First-principles data

tetragonal SrTl in P4/mmm, #123, substitutional potassium impurity at the strontium site, biaxial ε∥ = +2.4% on (001), doping level 1/16 / PBEsol / D(E) averaged from about 0.4 eV below to about 0.4 eV above EF: 0.585 states/eV per atom